Simulation summary

Calculations on an O vacancy with added N near the interface of amorphous Al2O3 on monolayer WSe2 (1.7 Å into the amorphous Al2O3 from interface 1) with r2SCAN+rVV10 (remark: one site in one model; shallow levels aren't counted) yield a charge state of lowest formation energy for E$_F$ from E$_v$ to E$_c$ of monolayer WSe$_2$ of -1 e.